GST124 in R-3m, neutral Ge vacancy defect (Vac(Ge)), 28-atom host supercell, chemical potentials taken from the elemental phases by r²SCAN => energy of formation 0.47 eV
BaHfO6SrZr in F-43m by MACE-MPA-0 (machine-learned potential) => volume per atom 14.8 Å³/atom
CoAl in R-3m, (10-10) surface, 3.9 Å film by PET-OMat-S (machine-learned potential) => surface energy σ 1.69 J/m^2
ordered AlP0.5As0.5(11-20) surface in R3m, film thickness 17.7 Å by revTPSS (remark: doubtful: it includes the strain energy of another functional's geometry) => surface energy σ 0.82 J/m^2
TiVGe4 in F222, (110) surface, 4.2 Å film by PBEsol => mean density of states in a window of roughly ±0.2 eV centred on EF 0.559 states/eV per atom
La2LuO6Y in Pm by r²SCAN (remark: doubtful) => harmonic mean of the directional hole effective masses 4.375 mₑ
AlGaLi2O4 in C2/m, neutral Al vacancy defect (Vac(Al)), periodic cell with 32 atoms by LDA => calculated maximum gap around the Fermi energy 4.592 eV, calculated HOMO-LUMO energy gap ΔEHL 0.000 eV
ordered Zr0.5Ti0.5Si2(110) surface in F222, film thickness 8.5 Å by r²SCAN => mean density of states in a window of roughly ±0.2 eV centred on EF 0.536 states/eV per atom
Se4TaW in C2/m, 2D sheet, number of layers: 1 by r²SCAN+D3(BJ)-ATM => E_vac − EF 5.43 eV
sinoite (disilicon dinitride oxide) by PBE0@PBE => calculated VBM–CBM gap 7.26 eV
Hf3Ti3N4O6 in Amm2 by r²SCAN => lattice parameter a 10.23 angstrom, cell parameter along the b axis 3.922 angstrom, c lattice constant 10.14 angstrom
Pt4GeSi in C2/m, Zn substituting for Si, 1 in 4 by r²SCAN (remark: doubtful: it includes the strain energy of another functional's geometry) => ΔE_sub 1.06 eV
wurtzite cadmium telluride in P6_3mc, Br substitutional on Te (Br(Te)), 1 of 18 replaced by r²SCAN (remark: doubtful: it includes the strain energy of another functional's geometry) => ΔE_sub 0.62 eV
Hf2Zr2TiN5 in R-3m by PET-MAD-S 1.6 (machine-learned potential) => E_form -1.95 eV/atom
TiSiGe in P2/c, (001) surface, 8.4 Å film by PBEsol => mean density of states in a window of roughly ±0.2 eV centred on EF 0.577 states/eV per atom
L10 NiPd in P4/mmm by PBEsol => ρ_calc 10.88 g/cm3, mean distance to the closest neighbouring atom 2.589 angstrom, average distance between Ni and its 12 nearest neighbours 2.614 angstrom, average distance between Pd and its 12 nearest neighbours 2.614 angstrom